Simulation summary

1. gaseous B2Br4⁻, doublet, anion of: diboron tetrabromide: ωB97X-D3(BJ) r(B–Br) 1.963 Å, distance between the B atoms 1.599 Å